Relaxed structures from a DFT study of interstitial Li at the perfect basal screw dislocation in AlN (P63mc)

They can include metastable forms and reference structures, such as a clean host or a free molecule. Learned potentials proposed many of the starting structures, and made any amorphous part.

The defect in the dipole's cell (Al288LiN288, charge -2, net moment 1 μB), relaxed in r2SCAN:
577
Lattice="16.2484 -14.9327 1.5532 16.1962 14.9327 -1.5536 0 0 12.4276" pbc="T T T"
N 22.726 7.184 -0.683
Al 10.142 7.735 -0.556
Al 20.935 7.778 -0.501
N 20.938 9.675 -0.466
N 20.939 4.71 -0.418
Al 11.945 5.273 -0.38
N 11.941 7.164 -0.419
N 17.325 7.188 -0.381
Al 15.531 7.772 -0.358
Al 11.943 10.232 -0.411
Al 17.328 10.262 -0.354
N 15.536 4.694 -0.292
Al 17.326 5.292 -0.319
N 15.536 9.666 -0.344
N 17.328 12.157 -0.277
N 11.929 2.19 -0.173
N 17.319 2.206 -0.172
Al 15.53 2.795 -0.16
Al 15.536 12.745 -0.236
Al 17.362 0.309 0.036
N 15.571 -0.289 0.086
N 21.004 -0.306 0.115
Al 11.954 0.29 0.141
Al 15.564 -2.188 0.245
N 3.773 2.206 0.192
Al 29.073 2.799 0.209
N 11.963 -2.797 0.343
N 10.199 -0.309 0.339
Al 20.993 -2.209 0.38
Al 22.786 0.314 0.401
N 25.444 2.186 0.375
Al 10.175 -2.192 0.49
Al 7.444 2.788 0.53
N 10.165 -5.269 0.611
N 7.438 4.686 0.603
Al 25.457 5.281 0.589
Al 22.765 -4.718 0.702
N 22.748 -2.847 0.749
Al 23.647 7.775 0.842
Al 6.538 -4.671 0.913
N 6.523 -2.773 0.948
Al 23.687 2.813 0.943
N 23.667 4.706 0.918
N 26.407 -5.314 1.004
Al 9.227 5.259 0.974
N 9.22 7.154 0.977
Al 20.021 5.298 1.131
N 20.019 7.193 1.064
Al 12.837 7.763 1.142
N 12.845 9.653 1.15
Al 20.026 10.263 1.104
Al 4.735 -2.195 1.169
Al 26.427 -2.212 1.153
N 9.181 2.187 1.239
N 12.845 4.686 1.199
N 18.226 4.706 1.238
Al 14.633 5.285 1.246
N 14.632 7.179 1.195
Al 18.226 7.779 1.163
N 18.231 9.674 1.188
Al 14.633 10.255 1.212
N 28.213 -2.811 1.254
Al 6.483 0.33 1.301
N 19.994 2.206 1.284
N 14.639 12.15 1.302
Al 18.229 12.748 1.283
N 4.72 -0.298 1.378
N 26.48 -0.329 1.376
N 14.62 2.198 1.406
Al 12.833 2.792 1.366
Al 18.215 2.805 1.356
N 31.792 -0.289 1.476
Al 1.128 0.309 1.48
Al 28.213 0.296 1.479
N 18.25 -0.287 1.62
Al 14.645 0.298 1.616
Al 20.038 0.313 1.592
N 14.667 -12.728 1.693
Al 18.242 -12.129 1.709
N 12.87 -0.301 1.706
N 18.254 -10.231 1.849
N 14.658 -2.786 1.813
Al 18.258 -2.188 1.812
N 28.171 2.202 1.753
Al 4.684 2.812 1.789
N 12.879 -10.237 1.922
Al 14.667 -9.646 1.859
Al 20.047 -9.638 1.941
N 14.66 -7.75 1.915
Al 18.255 -7.158 1.935
N 18.257 -5.264 1.916
Al 14.659 -4.68 1.905
N 20.043 -2.779 1.927
Al 12.866 -2.196 1.866
Al 9.22 0.274 1.888
N 6.435 2.179 1.949
Al 26.384 2.797 1.916
N 20.046 -7.748 2.031
Al 12.864 -7.165 1.982
N 12.867 -5.272 1.989
Al 20.056 -4.675 2.001
N 9.24 -2.777 2.089
N 23.756 -0.316 2.121
N 26.383 4.695 2.103
Al 6.506 5.27 2.149
N 9.245 -7.75 2.157
Al 9.251 -4.675 2.179
Al 23.677 -7.185 2.278
N 23.689 -5.293 2.273
Al 23.69 -2.19 2.286
N 7.458 -5.257 2.441
N 22.722 7.199 2.414
Al 25.48 -4.697 2.528
Al 7.456 -2.187 2.489
Al 22.724 5.304 2.467
Al 10.133 7.758 2.544
N 25.473 -2.803 2.648
N 22.657 2.195 2.572
N 10.158 4.679 2.57
Al 20.929 7.784 2.598
N 20.936 9.678 2.637
N 3.822 -2.776 2.723
N 7.504 -0.297 2.701
N 20.925 4.725 2.685
Al 11.941 5.28 2.728
N 11.931 7.175 2.688
N 17.321 7.192 2.723
Al 15.528 7.776 2.747
Al 11.931 10.246 2.694
Al 29.094 -2.193 2.834
Al 10.15 2.792 2.782
Al 20.9 2.824 2.792
N 15.527 4.697 2.811
Al 17.316 5.298 2.78
N 15.535 9.669 2.761
Al 17.327 10.264 2.752
N 17.326 12.159 2.828
Al 25.435 0.269 2.891
N 11.93 2.19 2.935
N 17.291 2.208 2.923
Al 15.51 2.8 2.942
Al 15.534 12.749 2.87
N 2.03 -0.287 3.006
N 29.112 -0.297 3.014
Al 3.812 0.317 2.983
Al 30.883 0.305 3.049
Al 17.306 0.31 3.128
N 17.347 -12.726 3.243
N 15.533 -0.294 3.185
N 20.922 -0.285 3.21
Al 11.955 0.289 3.248
Al 15.56 -12.133 3.262
Al 15.553 -2.191 3.35
N 3.774 2.207 3.3
Al 29.064 2.799 3.318
N 15.565 -10.235 3.4
Al 17.356 -9.641 3.41
N 17.342 -2.785 3.368
N 10.2 -0.308 3.447
Al 22.679 0.369 3.37
N 25.397 2.206 3.444
N 20.954 -10.223 3.495
Al 11.972 -9.647 3.499
N 11.959 -7.749 3.544
N 17.353 -7.747 3.48
Al 15.558 -7.161 3.47
N 15.558 -5.268 3.462
Al 11.962 -4.686 3.549
Al 17.353 -4.677 3.457
N 11.964 -2.795 3.45
Al 20.953 -2.192 3.49
Al 20.962 -7.165 3.601
N 20.967 -5.273 3.572
Al 10.176 -2.192 3.598
Al 7.445 2.789 3.639
Al 10.162 -7.159 3.694
N 10.166 -5.264 3.717
N 7.439 4.686 3.711
Al 25.456 5.297 3.689
N 22.752 -7.765 3.802
Al 22.76 -4.671 3.789
N 22.731 -2.778 3.805
Al 6.537 -4.668 4.021
Al 23.647 2.869 3.978
N 23.665 4.748 3.99
Al 23.643 7.771 3.951
N 26.388 -5.28 4.098
N 6.523 -2.772 4.055
Al 9.224 5.268 4.077
N 9.213 7.166 4.076
Al 26.391 -2.181 4.246
Al 19.999 5.323 4.228
N 20.012 7.211 4.164
Al 12.835 7.77 4.247
N 12.842 9.661 4.249
Al 20.025 10.262 4.211
Al 4.735 -2.193 4.277
N 9.182 2.186 4.347
N 12.845 4.688 4.305
N 18.208 4.718 4.338
N 14.631 7.183 4.301
Al 18.22 7.786 4.268
N 18.227 9.679 4.294
Al 14.63 10.26 4.317
N 28.183 -2.793 4.355
N 26.408 -0.296 4.437
Al 6.484 0.33 4.409
N 19.937 2.226 4.367
Al 14.632 5.287 4.354
N 14.632 12.155 4.404
Al 18.229 12.748 4.388
N 4.721 -0.298 4.486
N 14.622 2.199 4.52
Al 12.834 2.793 4.475
Al 18.173 2.821 4.451
N 31.786 -0.287 4.58
Al 1.124 0.31 4.587
Al 19.916 0.33 4.646
Al 28.167 0.299 4.572
N 18.166 -0.294 4.7
Al 14.643 0.298 4.731
N 14.659 -12.727 4.801
Al 18.244 -12.127 4.819
N 12.868 -0.3 4.818
N 14.657 -2.785 4.924
Al 18.241 -2.191 4.914
N 28.139 2.204 4.852
Al 4.686 2.813 4.896
N 12.875 -10.237 5.03
N 18.256 -10.228 4.958
Al 14.664 -9.646 4.968
Al 20.049 -9.633 5.049
N 14.659 -7.75 5.023
Al 18.252 -7.16 5.043
N 18.25 -5.269 5.024
Al 14.658 -4.68 5.014
N 20.021 -2.806 5.021
Al 12.864 -2.195 4.976
Al 9.222 0.274 4.997
Al 26.346 2.795 5.008
N 20.048 -7.74 5.14
Al 12.862 -7.165 5.091
N 12.866 -5.272 5.098
Al 20.049 -4.685 5.102
N 23.704 -0.272 5.066
N 6.435 2.178 5.056
N 9.24 -2.779 5.197
N 26.367 4.691 5.204
N 9.247 -7.739 5.261
Al 9.25 -4.677 5.288
Al 6.507 5.276 5.253
Al 23.67 -7.16 5.382
N 23.675 -5.256 5.373
Al 23.661 -2.148 5.371
N 7.455 -5.259 5.548
N 22.589 2.363 5.508
N 22.719 7.189 5.521
Al 25.469 -4.669 5.632
Al 7.457 -2.188 5.597
Al 22.715 5.284 5.572
Al 10.134 7.756 5.641
N 10.157 4.683 5.674
Al 20.928 7.778 5.706
N 20.935 9.675 5.743
N 3.821 -2.776 5.83
N 25.45 -2.769 5.751
N 7.505 -0.298 5.809
N 20.889 4.771 5.785
Al 11.942 5.28 5.834
N 11.933 7.174 5.792
N 17.322 7.196 5.832
Al 11.932 10.251 5.797
Al 29.083 -2.186 5.933
Al 10.15 2.794 5.888
Al 20.84 2.893 5.852
N 15.53 4.697 5.919
Al 17.317 5.302 5.893
Al 15.528 7.778 5.854
N 15.534 9.671 5.865
Al 17.326 10.266 5.858
N 17.325 12.161 5.933
Al 25.379 0.295 5.994
N 11.93 2.191 6.045
N 17.303 2.21 6.044
Al 15.533 12.749 5.971
N 2.03 -0.287 6.11
N 29.092 -0.291 6.101
Al 3.812 0.316 6.089
Al 30.869 0.305 6.149
Al 22.445 0.529 6.123
Al 15.517 2.799 6.056
N 20.756 -0.326 6.17
N 17.344 -12.724 6.349
N 15.54 -0.292 6.305
Al 17.318 0.309 6.254
Al 15.554 -12.133 6.369
Al 11.957 0.29 6.36
N 3.773 2.207 6.406
Al 29.045 2.795 6.419
N 15.563 -10.236 6.507
Al 17.354 -9.641 6.519
N 17.343 -2.777 6.483
Al 15.552 -2.188 6.461
N 25.365 2.199 6.541
N 20.956 -10.221 6.602
Al 11.959 -9.651 6.606
N 17.351 -7.747 6.589
Al 15.557 -7.161 6.578
N 15.558 -5.266 6.571
Al 17.353 -4.673 6.566
N 11.964 -2.796 6.56
Al 20.94 -2.181 6.567
N 10.202 -0.309 6.557
N 11.954 -7.752 6.651
Al 20.965 -7.152 6.71
N 20.971 -5.253 6.683
Al 11.96 -4.688 6.658
Al 10.175 -2.193 6.707
Al 7.444 2.79 6.743
Al 10.157 -7.164 6.805
N 10.165 -5.267 6.827
N 7.439 4.688 6.815
Al 25.431 5.27 6.798
N 22.753 -7.757 6.905
Al 22.763 -4.632 6.901
N 22.745 -2.715 6.933
Al 6.536 -4.673 7.13
Al 23.581 2.778 7.066
N 23.644 4.7 7.094
Al 23.637 7.755 7.061
N 26.393 -5.286 7.185
N 6.523 -2.774 7.163
Al 9.223 5.269 7.181
N 9.215 7.168 7.18
N 20.013 7.218 7.28
N 12.846 9.656 7.35
Al 20.027 10.255 7.32
Al 4.735 -2.196 7.384
Al 26.389 -2.177 7.359
N 12.849 4.685 7.411
N 18.216 4.715 7.449
Al 20.002 5.333 7.351
N 14.635 7.18 7.408
Al 12.838 7.765 7.351
Al 18.221 7.789 7.379
N 18.226 9.68 7.402
Al 14.633 10.258 7.422
N 28.188 -2.789 7.456
N 26.395 -0.289 7.534
Al 6.484 0.33 7.515
N 9.181 2.187 7.453
N 19.996 2.239 7.485
Al 14.637 5.285 7.463
N 14.641 12.152 7.509
Al 18.229 12.746 7.495
N 4.721 -0.299 7.592
N 14.628 2.2 7.632
Al 12.839 2.792 7.583
Al 18.207 2.815 7.568
N 31.784 -0.286 7.677
Al 1.123 0.309 7.689
Al 28.16 0.297 7.669
N 18.228 -0.28 7.83
Al 14.652 0.3 7.848
Al 20.009 0.328 7.754
N 14.646 -12.727 7.904
Al 18.244 -12.127 7.925
N 12.875 -0.299 7.929
N 14.659 -2.783 8.036
Al 18.247 -2.179 8.023
N 28.128 2.202 7.958
Al 4.685 2.813 8.001
N 12.866 -10.24 8.135
N 18.257 -10.228 8.065
Al 14.657 -9.648 8.073
N 14.656 -7.751 8.131
Al 18.254 -7.156 8.15
N 18.255 -5.262 8.131
Al 14.658 -4.679 8.123
N 20.031 -2.779 8.131
Al 12.866 -2.195 8.085
Al 9.221 0.275 8.104
Al 26.322 2.778 8.123
Al 20.049 -9.632 8.154
N 20.048 -7.738 8.243
Al 12.859 -7.169 8.198
N 12.866 -5.274 8.205
Al 20.051 -4.673 8.212
N 6.435 2.179 8.162
N 9.239 -2.781 8.305
N 26.356 4.679 8.313
N 9.24 -7.756 8.369
Al 9.246 -4.681 8.396
Al 6.506 5.274 8.357
Al 23.669 -7.158 8.484
N 23.68 -5.252 8.478
Al 22.599 0.614 8.487
Al 23.749 -2.212 8.577
N 22.729 7.158 8.636
N 7.453 -5.269 8.657
Al 25.497 -4.712 8.741
Al 7.456 -2.188 8.704
Al 22.736 5.229 8.698
N 22.667 2.439 8.804
N 10.158 4.683 8.78
Al 10.144 7.734 8.752
Al 20.939 7.764 8.821
N 3.821 -2.78 8.938
N 25.525 -2.849 8.87
N 23.934 -0.455 8.902
N 7.504 -0.298 8.916
N 20.898 4.763 8.901
Al 11.947 5.274 8.941
N 11.943 7.164 8.899
N 17.326 7.191 8.942
N 20.939 9.667 8.854
Al 11.947 10.235 8.905
Al 29.093 -2.191 9.036
Al 10.15 2.794 8.993
Al 20.883 2.881 9.011
N 15.537 4.695 9.029
Al 17.327 5.295 9.005
Al 15.532 7.774 8.962
N 15.535 9.668 8.973
Al 17.327 10.265 8.967
N 17.327 12.159 9.042
Al 15.534 12.747 9.08
N 2.028 -0.288 9.215
N 29.107 -0.293 9.197
Al 3.81 0.316 9.195
Al 25.52 0.268 9.239
Al 30.879 0.305 9.248
N 11.931 2.191 9.15
N 17.325 2.213 9.157
Al 15.533 2.797 9.166
N 21.001 -0.268 9.347
N 15.568 -0.288 9.416
Al 17.358 0.314 9.373
N 17.341 -12.725 9.453
Al 15.551 -12.133 9.47
Al 11.957 0.291 9.466
N 3.772 2.207 9.511
Al 29.05 2.796 9.519
N 15.562 -10.236 9.611
Al 17.353 -9.641 9.624
N 17.354 -2.771 9.594
Al 15.562 -2.186 9.57
N 20.955 -10.221 9.707
Al 11.949 -9.658 9.711
N 17.352 -7.746 9.695
Al 15.558 -7.16 9.683
N 15.563 -5.265 9.677
Al 17.357 -4.668 9.675
N 11.963 -2.797 9.666
Al 20.958 -2.202 9.669
N 10.202 -0.309 9.663
N 25.431 2.184 9.71
N 11.951 -7.757 9.758
Al 20.961 -7.157 9.816
N 20.967 -5.259 9.789
Al 11.958 -4.689 9.764
Al 10.175 -2.194 9.813
Al 7.444 2.789 9.849
Al 10.153 -7.172 9.909
N 10.164 -5.272 9.933
N 7.439 4.688 9.922
Al 25.445 5.265 9.919
N 22.753 -7.759 10.008
Al 22.764 -4.667 10.024
N 22.744 -2.773 10.094
Al 6.537 -4.674 10.236
Al 23.644 7.755 10.162
N 26.413 -5.318 10.301
N 6.522 -2.776 10.27
Al 23.661 2.751 10.306
N 23.67 4.691 10.262
Al 9.227 5.262 10.292
N 9.222 7.159 10.293
Li 22.814 -0.636 10.391
N 20.019 7.204 10.396
Al 20.028 10.257 10.425
Al 4.734 -2.196 10.49
Al 26.429 -2.216 10.473
N 12.851 4.683 10.519
Al 20.019 5.313 10.47
N 14.637 7.177 10.516
Al 12.84 7.758 10.461
Al 18.226 7.782 10.487
N 12.849 9.648 10.466
N 18.229 9.676 10.509
Al 14.636 10.254 10.532
N 28.223 -2.812 10.566
Al 6.482 0.33 10.622
N 9.181 2.187 10.558
N 20.018 2.224 10.61
N 18.229 4.708 10.563
Al 14.639 5.282 10.569
N 14.647 12.147 10.621
Al 18.229 12.746 10.603
N 4.719 -0.299 10.698
N 26.523 -0.335 10.704
N 14.63 2.199 10.734
Al 12.84 2.79 10.688
Al 18.231 2.806 10.686
N 31.786 -0.287 10.785
Al 1.125 0.308 10.796
Al 28.237 0.297 10.798
N 18.297 -0.275 10.94
Al 14.657 0.3 10.949
Al 20.109 0.333 10.894
N 14.651 -12.727 11.007
Al 18.242 -12.128 11.029
N 12.879 -0.299 11.033
N 14.661 -2.784 11.139
Al 18.27 -2.176 11.134
N 28.174 2.201 11.076
Al 4.684 2.811 11.108
N 12.867 -10.239 11.238
N 18.255 -10.23 11.169
Al 14.658 -9.648 11.177
N 14.657 -7.751 11.235
N 18.259 -5.26 11.237
Al 14.659 -4.679 11.228
N 20.051 -2.771 11.246
Al 12.867 -2.195 11.19
Al 9.219 0.274 11.208
Al 26.381 2.787 11.247
Al 20.048 -9.636 11.259
N 20.047 -7.745 11.348
Al 12.86 -7.168 11.302
Al 18.255 -7.155 11.255
N 12.867 -5.274 11.31
Al 20.057 -4.67 11.322
N 6.435 2.179 11.268
N 9.238 -2.782 11.411
N 26.384 4.687 11.43
N 9.246 -7.76 11.48
Al 9.248 -4.681 11.501
Al 6.506 5.269 11.467
Al 23.676 -7.181 11.591
N 23.696 -5.284 11.588
Al 23.803 -2.303 11.737
N 7.455 -5.269 11.762
Al 7.456 -2.188 11.81
N 23.962 -0.502 11.796
Al 22.739 5.282 11.803
Al 25.515 -4.751 11.852
N 10.158 4.679 11.889
N 25.567 -2.891 11.986
N 3.822 -2.78 12.044
N 7.503 -0.297 12.022
N 22.699 2.15 11.967
Al 10.149 2.791 12.1
Al 20.944 2.801 12.127
Al 29.101 -2.199 12.152
N 2.028 -0.288 12.324
N 29.132 -0.302 12.335
Al 25.538 0.235 12.273
Al 3.811 0.316 12.302
Al 30.896 0.304 12.369
N 17.344 -12.727 12.559
Al 15.555 -12.134 12.576
N 15.563 -10.236 12.716
Al 17.354 -9.641 12.729
N 17.355 -2.774 12.693
N 20.954 -10.223 12.814
Al 11.968 -9.651 12.821
N 17.353 -7.747 12.8
Al 15.559 -7.16 12.788
N 15.563 -5.265 12.782
Al 17.358 -4.671 12.779
N 11.958 -7.752 12.865
Al 20.957 -7.169 12.922
N 20.962 -5.276 12.895
Al 11.96 -4.688 12.869
Al 10.159 -7.167 13.014
N 22.752 -7.764 13.118
